tetragonal SrTiO3 [I4/mcm], -3% biaxial strain in the (001) plane, other dimensions held by AM05+U → strain energy per atom 29.62 meV/atom, mean in-plane stress σ∥ (positive = tensile) -13.63 GPa